When tin sulfide (SnS2) [#141] is calculated with r2SCAN0, the calculated maximum bandgap in the neighbourhood of the Fermi energy is 2.911 eV and the calculated energy separation between the highest filled and lowest empty states is 2.911 eV. Experiment gives SnS2 (2H) a band gap of 2.18 eV.

When Ba2MgH6 [Fm-3m] is calculated with WC, the calculated maximum bandgap in the neighbourhood of the Fermi energy is 2.139 eV and the calculated energy separation between the highest filled and lowest empty states is 2.139 eV.